HfNiGa (P-62m, #189) | r2SCAN | ⟨q_Bader⟩(Hf) 1.60 e | ⟨q_Bader⟩(Ni) -1.24 e | ⟨q_Bader⟩(Ga) -0.36 e
Cs2U2ZrSe6 (C2/m) | r²SCAN+rVV10 | calculated electronic band gap 0.00 eV
ZnBeSe2 (Pmn2_1, #31) | r2SCAN | conduction-band effective mass along b 0.21 m_e | me* along a 0.22 m_e | effective mass of electrons along the crystallographic c axis 0.25 m_e
PrOs2Si2 (I4/mmm, #139) | r2SCAN | shear modulus 93.6 GPa | Young's modulus 233 GPa | transverse contraction ratio 0.24 | volumetric mass density 10.9 g/cm^3 | bulk modulus −V(∂P/∂V) 149 GPa | universal anisotropy 0.21
ScPSe2S2 (P-1) | r²SCAN+rVV10 | ΔHf -0.97 eV/atom
Ca2Pd2Au5In (P4/mbm, #127) | r2SCAN | number of 4d electrons per palladium atom in filled states 9.5 | mean energy of the filled palladium 4d states measured from the Fermi level -2.86 eV | number of 5d electrons per gold atom in filled states 9.7 | mean energy of the filled gold 5d states measured from the Fermi level -4.63 eV | number of 5s electrons per indium atom in filled states 1.4 | mean energy of the filled indium 5s states measured from the Fermi level -5.77 eV
C14H9Cl2N (P-1, #2) | r²SCAN+rVV10 | average Bader volume of C 9.7 Å³ | average Bader volume of H 6.5 Å³ | average Bader volume of N 15.7 Å³ | average Bader volume of Cl 31.0 Å³
Na3AgNp3S8 (R-3m, #166) | r2SCAN | electron DOS mass mde 9.2 m_e | NC (300 K) 7.1e+20 cm⁻³ | CB1–CB2 separation within the CBM spin channel 0.00 eV | mh* 1.2 m_e | density of states effective mass of holes 2.4 m_e | 300 K effective density of valence-band states NV 9.2e+19 cm⁻³
C12H12AlCl2N (P2_1, #4) | r²SCAN+rVV10 | magnitude of e²qQ/h at the Al site 15.1 MHz | highest Al NQR frequency 4.43 MHz
EuIr2B2 (Fddd, #70) | r2SCAN | europium site moment 6.71 μ_B
IrVTe4 (Cm, #8) | r²SCAN+rVV10 | ⟨q_Bader⟩(Ir) -0.46 e | ⟨q_Bader⟩(V) 1.13 e | ⟨q_Bader⟩(Te) -0.17 e
BaSrGaGeN (P2_1/m, #11) | r²SCAN+SOC | hole-band spin splitting 0.00 meV | VB spin-splitting coefficient α 0.00 eV Å | conduction band spin-splitting energy 0.00 meV | spin-splitting strength α in the conduction band 0.00 eV Å